DFT results

Compound & Symmetry & Case & Method & Remark & Result \\
\hline
gas-phase abstraction Mo(N(CH3)2)4 + H → Mo(CH3NCH2)(N(CH3)2)3 + H2 & - & - & r²SCAN-D4//ωB97X-D3(BJ) & the same calculation in ωB97M-V missed its lab check on transition metals' reaction enthalpies & reaction enthalpy at 298 K -161.4 kJ/mol \\
CH$_{3}$C(CH)O(ads) → CH$_{3}$CO(ads) + CH(ads) on Ir(111) & - & - & RPBE//rev-vdW-DF2 & not checked against measurements & reaction energy (each species adsorbed separately) -0.42 eV \\
alpha-Al2O3 & R-3c & C on Al's site next to F on O's site, charge 0, atom: C with 3 O at 1.49 to 1.52 Å and 1 Al at 2.11 Å, part of the defect & r²SCAN ΔSCF & such values missed their lab check; less sure, as charge may have moved towards the hole & core-level C 1s binding-energy shift (relative to C on Al's site at charge +1) -4.32 eV; final-state (screening) part of the C 1s shift (relative to C on Al's site at charge +1) -0.03 eV \\
an isolated pair of neutral I and Ta atoms & - & lowest electronic state found, classical scattering by the repulsive part of the potential, by centre-of-mass energy & scalar-relativistic ωB97M-V & not checked against measurements & momentum-transfer cross section (at 100 eV) 5.89 Å²; momentum-transfer cross section (at 300 eV) 3.74 Å²; momentum-transfer cross section (at 1000 eV) 2.11 Å²; momentum-transfer cross section (at 3000 eV) 1.19 Å² \\
5-atom copper cluster on the (111) surface of aluminum & - & unreacted with the surface & RPBE & the same calculation in r2SCAN+rVV10 missed its lab check & energy of the heaped or upright form less the flat-lying form 0.75 eV \\
gas-phase dissociative electron attachment e⁻ + Si(O)HMe → Si(O)H⁻ + CH3 & - & - & r²SCAN-D4//ωB97X-D3(BJ) & not checked against measurements & thermochemical threshold energy at 0 K 1.50 eV \\
non-crystalline InGaZnO$_{4}$ & - & In atom (bonded to 5 O; to 6 O without the defect; 2.62 Å from the defect) at interstitial H (charge +1; as a hydroxyl; nearest metals Ga at 2.5 Å, In at 2.6 Å, In at 2.7 Å, In at 2.9 Å and Ga at 2.9 Å) & r2SCAN meta-GGA & not checked against measurements; a learned potential made the glass; includes a lasting rearrangement of the glass; without the cell's charged background, about 0.2 eV higher per unit of positive charge; with the core hole its sign may differ & initial-state In 1s binding-energy shift (relative to its element's mean in the defect-free film) 0.21 eV; initial-state In 1s binding-energy shift (relative to the same atom without the defect) 0.05 eV \\
loss of the CH$_{3}$CH(CH$_{3}$)NC(CH$_{2}$)NCH(CH$_{3}$)CH$_{3}$ ligand from Co(CH$_{3}$CH(CH$_{3}$)NC(CH$_{2}$)NCH(CH$_{3}$)CH$_{3}$)* to give Co* + CH$_{3}$CH(CH$_{3}$)NC(CH$_{2}$)NCH(CH$_{3}$)CH$_{3}$* on the Si termination of CoSi$_{2}$(111) & - & - & optB88-vdW//rev-vdW-DF2 & this method puts whole depositions too far uphill & reaction energy (each species adsorbed separately) -0.28 eV \\
W adatom on a freestanding 2H-MoS$_{2}$ monolayer & - & - & rev-vdW-DF2 & the same atoms are lower as another defect; such values missed their lab check & transition level above valence band (+2/+1) -0.44 eV; transition level below conduction band (+2/+1) 2.16 eV; transition level relative to the vacuum level (+2/+1) -6.60 eV; transition level above valence band (+1/0) 0.48 eV; transition level below conduction band (+1/0) 1.25 eV; transition level relative to the vacuum level (+1/0) -5.68 eV \\
reaction Rh(MeCp)* + O* → Rh(cyclo[C(CH2)CHCHCHCH])* + OH* on Rh(211) & - & - & optB88-vdW//rev-vdW-DF2 & this method puts whole depositions too far uphill & reaction energy (each species adsorbed separately) -0.43 eV \\
gas-phase reaction RhBr → Rh + Br & - & - & r²SCAN-D4//PBE0-D3(BJ) & not checked against measurements; spin-orbit coupling is treated only roughly; a ground state's spin is unsure; the program warned about an electronic state & bond dissociation enthalpy at 298 K 345.4 kJ/mol \\
otherwise H-covered Si(001)-2×1 with unrebonded SB steps & - & reaction GaCl3(g) → GaCl2* + Cl* (dissociative adsorption) at two neighbouring atoms of a step's edge (bare Si and bare Si), 4.73 nm² cell & RPBE//r²SCAN+rVV10 & r2SCAN+rVV10 missed its lab check on barriers; a barrierless path may exist; a higher saddle may lie on the way; a spin crossing wasn't calculated; the saddle covers only a later part of the step & activation barrier (from the start of the path) -0.04 eV; transition-state energy (relative to the separated reactants) -1.42 eV; reverse barrier 0.40 eV; overall barrier (largest rise from any state to a later one) 0.00 eV \\
methylated a-SiO$_{2}$ representing SiOCH, with surface densities of 2.8 nm⁻² for Si-CH$_{3}$ and 1.4 nm⁻² for OH & - & H2 adsorbed on a full inhibitor layer of butylphosphonic acid (bound by BuPO3H2 + OH* → PC4H10O3* + H2O; 0.7 per nm²), supercell area of 1.45 nm² & r²SCAN+rVV10 & one patch of a glass that a learned potential made; the slab may have a lower form & change in the cell's dipole moment on adsorption (positive if its positive end points outward) 0.00 e Å; zero-point correction to the adsorption energy 0.07 eV; harmonic entropy of adsorption (250 °C, 1 bar) -82 J/(mol K) \\
carbon–technetium neutral-atom pair in isolation & - & collision: head-on, energy: CM frame, electronic state: lowest found & scalar-relativistic MP2 & not checked against measurements & distance of closest approach (at 1 eV) 1.244 Å; distance of closest approach (at 3 eV) 1.210 Å; distance of closest approach (at 10 eV) 1.124 Å; distance of closest approach (at 30 eV) 0.990 Å; distance of closest approach (at 100 eV) 0.801 Å; distance of closest approach (at 300 eV) 0.605 Å \\
cubic tantalum metal & Im$\bar{3}$m, #229 & unsupported nanowire of diameter 0.83 nm with its axis along [110], made, periodic cell of 14 atoms, current parallel to the wire, at 300 K & PBEsol + non-self-consistent spin-orbit coupling on rescaled r²SCAN geometries & not checked against measurements; functionals differ widely on its moments & ballistic conductance (Fermi level shifted by -0.2 eV) 4.58 G₀; ballistic conductance (Fermi level shifted by -0.1 eV) 5.00 G₀; ballistic conductance (Fermi level shifted by +0.1 eV) 4.47 G₀; ballistic conductance (Fermi level shifted by +0.2 eV) 4.41 G₀ \\
CH$_{3}$OH(ads) on Al-terminated CuAl$_{2}$(001), θ phase & - & - & optB88-vdW//rev-vdW-DF2 & the same calculation in rev-vdW-DF2 missed its lab check on binding energies & harmonic free energy of adsorption at 10 Pa (200 °C) 0.37 eV; harmonic free energy of adsorption at 10 Pa (300 °C) 0.61 eV; harmonic free energy of adsorption at 10 Pa (400 °C) 0.84 eV \\